monoclinic HfO2(-111) hydroxylated to 2.3 bridged and 2.3 terminal OH groups/nm², Cl atom (bonded to Sn, and to Hf of the surface; Cl-Sn 2.57 Å, Cl-surface Hf 2.64 Å) of intact adsorbed SnCl4, surface coverage 0.76 nm⁻² by r²SCAN ΔSCF on r²SCAN+rVV10 geometries (remark: not checked against measurements; a bond of the surface opens) → core-level Cl 2p3/2 binding-energy shift (relative to Cl bonded to Sn in gaseous SnCl4) -2.24 eV, initial-state part of the Cl 2p3/2 shift (relative to Cl bonded to Sn in gaseous SnCl4) -0.89 eV, final-state (screening) part of the Cl 2p3/2 shift (relative to Cl bonded to Sn in gaseous SnCl4) -1.35 eV
a-Ta2O5 functionalized with OH at 4.7 groups/nm², Cl atom (no bond to the surface; accepting 3 H bonds from O) of reacted SiMe3Cl (split into C3H9Si (on O) and Cl (with no bond to the surface)), surface coverage 0.79 nm⁻² by r²SCAN ΔSCF on r²SCAN+rVV10 geometries (remark: not checked against measurements; one small patch, and a learned potential made the glass; the surface is metastable, as it has a lower form; other products may be lower) → core-level Cl 2p3/2 binding-energy shift (relative to Cl bonded to Si in gaseous SiMe3Cl) -3.29 eV, initial-state part of the Cl 2p3/2 shift (relative to Cl bonded to Si in gaseous SiMe3Cl) -1.97 eV, final-state (screening) part of the Cl 2p3/2 shift (relative to Cl bonded to Si in gaseous SiMe3Cl) -1.32 eV
fluorinated monoclinic ZrO2(001) surface with 7.5 bridging F atoms per nm², Cl atom (bonded to Zr of the surface) of reacted SiMe3Cl (split into C3H9Si (on O) and Cl (on Zr)), surface coverage 0.93 nm⁻² by PBEsol ΔSCF on r²SCAN+rVV10 geometries (remark: not checked against measurements; other products may be lower) → core-level Cl 2p3/2 binding-energy shift (relative to Cl bonded to Si in gaseous SiMe3Cl) -1.83 eV
La2O3(0001) (hexagonal, hydroxylated, 10.0 OH/nm²), Cl atom (in AlClHO; bonded to Al; accepting an H bond from O) of the adsorbed product of the step O-AlMeCl* + H2O → O-AlCl(OH)* + CH4 (earlier: AlMe2Cl monomer binds at O-H and loses Me as CH4), surface coverage 0.83 nm⁻² by r²SCAN ΔSCF on r²SCAN+rVV10 geometries (remark: not checked against measurements; one of several forms of this termination; the surface is metastable, as it has a lower form; the product may have lower forms; a little less sure, as it converged slowly) → core-level Cl 2p3/2 binding-energy shift (relative to Cl bonded to Al in gaseous AlMe2Cl) -2.37 eV, final-state (screening) part of the Cl 2p3/2 shift (relative to Cl bonded to Al in gaseous AlMe2Cl) -1.08 eV
bare Rh(111), Cl atom (bonded to W, and to 2 Rh of the surface; one of 2 alike) of intact adsorbed WCl6, coverage 1.01 per nm² by r²SCAN ΔSCF on r²SCAN+rVV10 geometries (remark: not checked against measurements; at best metastable, as a reacted form is lower) → core-level Cl 2p3/2 binding-energy shift (relative to Cl bonded to W in gaseous WCl6, after adding the adsorbate-free surface's work function) -1.54 eV, initial-state part of the Cl 2p3/2 shift (relative to Cl bonded to W in gaseous WCl6, after adding the adsorbate-free surface's work function) 0.99 eV, final-state (screening) part of the Cl 2p3/2 shift (relative to Cl bonded to W in gaseous WCl6, after adding the adsorbate-free surface's work function) -2.53 eV
bare W(110) surface, Cl atom (in Cl4W; bonded to W, and to W of the surface; one of 3 alike) of reacted WCl6 (split into Cl4W (on W) and 2 × Cl (on W)), surface coverage 0.88 nm⁻² by PBEsol ΔSCF on r²SCAN+rVV10 geometries (remark: not checked against measurements; other products may be lower) → core-level Cl 2p3/2 binding-energy shift (relative to Cl bonded to W in gaseous WCl6, after adding the adsorbate-free surface's work function) -1.68 eV
bare Cu(100), Cl atom (bonded to 4 Cu of the surface) of reacted HCl (split into Cl (on Cu) and H (on Cu)), coverage 0.99 per nm² by PBEsol ΔSCF on r²SCAN+rVV10 geometries (remark: not checked against measurements; other products may be lower) → core-level Cl 2p3/2 binding-energy shift (relative to Cl bonded to H in gaseous HCl, after adding the adsorbate-free surface's work function) -3.97 eV
Ge(100)-(2×1), with one OH and one H on each dimer, and every OH on the same side of the row, Cl atom (in ClF, which has no bond to the surface; bonded to F) of reacted ClF3 (split into ClF (with no bond to the surface) and 2 × F (on Ge)), coverage 0.78 per nm² by HSE06 ΔSCF on r²SCAN+rVV10 geometries (remark: not checked against measurements; other products may be lower; less sure, as electrons probably drifted into a level that the hole pulls down; a charge-transfer final state, so the main line may lie higher) → core-level Cl 2p3/2 binding-energy shift (relative to Cl bonded to 3 F in gaseous ClF3) -8.34 eV